DFT results

HSEsol predicts that tetragonal MgInGaTe4 in I-4, No. 82 has a calculated smallest valence-to-conduction band separation at the same k-point of 2.13 eV, a ρ of 5.22 g/cm^3 and an energy relative to the most stable decomposition products of -1 meV per atom.